According to RPBE ΔSCF on r2SCAN+rVV10 geometries, a C atom (bonded to 3 H and C) of intact adsorbed EtSH on Ru(0001), with a quarter layer of O in hcp hollows (2×2) (coverage 0.99 per nm²) (remark: its lab check passed, but had no case like this) has an E$_B$(C 1s) (E$_F$ = 0, calibrated to one experimental line) of 284.80 eV.